Simulation summary

| crystal | space group | system | method | remark | result |
|---|---|---|---|---|---|
| IrSi | Pnma, no. 62 | Br at a vacancy trap on the Ir sublattice, Br neighboring 6 Si and 1 Ir, vacancy creation included, reference states: Br2(g) for added Br, elemental iridium for removed Ir | RPBE on rescaled r2SCAN geometries | not checked against measurements | solution energy (without zero-point energy) 4.26 eV; solution energy (with zero-point energy from r2SCAN) 4.29 eV |
| amorphous indium-gallium oxide (1:2 In:Ga) | - | In atom (with a share of the trapped electrons; neighbours O at 2.16, 2.23, 2.31, 2.31 and 2.51 Å; nearest metal Ga at 2.61 Å; 3.75 Å from the defect) at interstitial H (charge -1; as a hydroxyl; nearest metals Ga at 2.3 Å, In at 2.5 Å, In at 2.5 Å, In at 2.8 Å and Ga at 3.1 Å) | LAK ΔSCF on r2SCAN geometries | not checked against measurements; a learned potential made the glass; metals trap two of the electrons, and in HSE06 such forms are almost never as stable as charge +1; includes a lasting rearrangement of the glass; without the cell's charged background, about 0.2 eV higher per unit of positive charge | core-level In 3d binding-energy shift (relative to its element's mean in the defect-free film) -0.35 eV |
| F-terminated m-HfO2(-111) (18.3 F nm⁻²) | - | top Hf atom (originally bonded to 6 F; already out on the surface, 6.3 Å from its lattice site) carrying 1 py (py = pyridine), on a reconstructed surface, cell area 1.31 nm² | r2SCAN+rVV10 | the surface has many rebuilt forms, and lower ones may exist; the surface is metastable, as it has a lower form | Bader charge of the Hf atom 2.83 e; total Bader charge of the ligands 0.19 e; outward displacement of the Hf atom -1.00 Å; length of the Hf atom's shortest bond to the surface 2.06 Å; number of the Hf atom's remaining bonds to the surface 4 |
| gaseous Hf(OMe)4(NHMe2) | - | name: (dimethylamine)tetramethoxohafnium | G0W0@ωB97X-D3(BJ)//ωB97X-D3(BJ) | not checked against measurements | binding energy of occupied level 13 (counted from the highest, with levels of like energy grouped) 15.6 eV; binding energy of occupied level 14 (counted from the highest, with levels of like energy grouped) 16.2 eV; binding energy of occupied level 15 (counted from the highest, with levels of like energy grouped) 17.3 eV; binding energy of occupied level 16 (counted from the highest, with levels of like energy grouped) 21.4 eV; binding energy of occupied level 17 (counted from the highest, with levels of like energy grouped) 21.4 eV; binding energy of occupied level 18 (counted from the highest, with levels of like energy grouped) 23.3 eV |
| antiparallel-stacked GeI2 bilayer (interlayer sliding, AbC AcB → AbC BaC) | - | site order: bottom to top, uppercase = anion | rev-vdW-DF2 | the same calculation in r2SCAN+rVV10 missed its lab check; sensitive to the choice of valence shells | width of a shear domain wall (Frenkel-Kontorova model) 2.89 nm |
| low-cristobalite SiO2(101) (single-silanol coverage: 4.9 nm⁻²) | - | band of the bend of OH bonded to Si (the higher in wavenumber of 2 such; one mode per cell) at the reacting site after the step Ge-O-H* + Hf(NMe2)4 → Ge-O-Hf(NMe2)3* + HNMe2 (earlier: GeCl4 binds at O-H and loses Cl as HCl, then H2O replaces the grafted group's Cl with OH, releasing HCl (three times)), A_cell = 1.6 nm² | GGA-PBEsol | not checked against measurements; the product may have lower forms; rough, from few k-points | infrared intensity (per cell, summed over both in-plane directions) 33 km/mol |
| rutile SnO2 | P42/mnm | Pt on Sn's site, charge +1, spin 1/2, about D2h symmetry, nucleus: Sn with 6 O at 2.06 to 2.08 Å, 3.2 Å from the atom with the most spin, mean of 2 alike | DD-PBE0 on HSE06 geometries | - | net spin on the atom (in its Voronoi cell) -0.001 electrons |
| Al(CH3CH(CH2)CH3)3 adsorbed on Al/Sc-terminated Al3Sc(111) precovered with 2.0 acac per nm² | - | 2.03 nm² cell, acac: acetylacetonate | r2SCAN+rVV10//rev-vdW-DF2 | the same calculation in rev-vdW-DF2 missed its lab check on clean surfaces | adsorption energy (negative if bound) -0.93 eV |
| Al(CH3)Cl2* → AlCl2* + CH3* on Al-terminated NiAl(100) | - | - | harmonic transition-state theory on rev-vdW-DF2 | this method missed its lab check on barriers | log10 of the forward rate constant in s⁻¹ (200 °C) 5.9; log10 of the forward rate constant in s⁻¹ (300 °C) 7.0; log10 of the forward rate constant in s⁻¹ (400 °C) 7.8; log10 of the backward rate constant in s⁻¹ (300 °C, per site at unit coverages) 7.6; log10 of the reaction probability per collision from the gas (300 °C) 0.0 |
| Pd2Si | P-62m, no. 189 | Be impurity, rich limits from the elemental reference phases or the onset of spontaneous vacancy formation, neglecting secondary compound phases | optB86b-vdW on r2SCAN geometries | the same calculation in r2SCAN missed its lab check; this route is in doubt | equilibrium activation energy of diffusion by Pd vacancies, from its most stable site (Pd-rich) 4.86 eV; equilibrium activation energy of diffusion by Pd vacancies, from its most stable site (Si-rich) 1.64 eV |
| MgZnO2 (Pmc2₁) with 3.12% Ge on the Mg site, 6.6×10²⁰ Ge atoms/cm³ | - | ordered alloy supercell, periodic charge-neutral doping, pristine r2SCAN lattice constants, SOC not included | TASK on r2SCAN geometries | not checked against measurements; other states lie between the host-like edges | theoretical change in the band gap on doping (between the host-like band edges) 0.177 eV |
| amorphous In-Ga-Zn oxide (In:Ga:Zn = 3:2:1) | - | O atom (bonded to 2 In and 1 Ga; 3.58 Å from the defect) at interstitial H (charge +1; as a hydroxyl; nearest metals In at 2.5 Å, Zn at 2.5 Å, Zn at 2.8 Å, In at 2.9 Å and In at 3.0 Å) | r²SCAN | not checked against measurements; a learned potential made the glass; without the cell's charged background, about 0.2 eV higher per unit of positive charge; with the core hole its sign may differ | initial-state O 1s binding-energy shift (relative to its element's mean in the defect-free film) -0.60 eV; initial-state O 1s binding-energy shift (relative to the same atom without the defect) -0.18 eV |
| monoclinic HfO2 | P21/c, no. 14 | Al-Cu pair (Al_Hf–Cu_i), charge +1, spin 1/2, about C1 symmetry, nucleus: O with 1 Cu at 1.95 Å and 3 Hf at 2.14 to 2.23 Å, 1.95 Å from the atom with the most spin | r2SCAN on HSE06 geometries | - | quadrupole coupling eQVzz/h of ¹⁷O -3.37 MHz; net spin on the atom (in its Voronoi cell) 0.097 electrons |
| Ga7AlAs8 | F-43m | interstitial Cl, an ordered alloy | DD-RSH-CAM | a lower state may be missing; this method missed its lab check | highest stable charge 1 e; lowest stable charge -1 e |
| reaction Ru(MeCp)2* + O* → Ru(cyclo[C(CH2)CHCHCHCH])(MeCp)* + OH* on Ru(0001) precovered with 7.5 O per nm² | - | lateral cell area: 1.59 nm² | harmonic transition-state theory on optB88-vdW//rev-vdW-DF2 | the same calculation in rev-vdW-DF2 missed its lab check on clean surfaces' barriers; may be too fast, as any rise to the separated fragments isn't counted | log10 of the forward rate constant in s⁻¹ (200 °C, per site at unit coverages) -1.9; log10 of the forward rate constant in s⁻¹ (300 °C, per site at unit coverages) 0.8; log10 of the forward rate constant in s⁻¹ (400 °C, per site at unit coverages) 2.7 |
| AlAs | F-43m | Fe on Al's site at the Al core of the 30° Shockley partial, Burgers vector 1/6⟨112⟩, line along ⟨110⟩, glide plane (111), core structure: glide set, with its core atoms paired along the line, one defect per 16.1 Å of line | HSE06 on r2SCAN geometries | not checked against measurements; includes the potential of a charged line, which depends on the cell | transition level above the bulk valence band (+1/0, at the core) 1.20 eV; transition level above the bulk valence band (0/-1, at the core) 1.34 eV |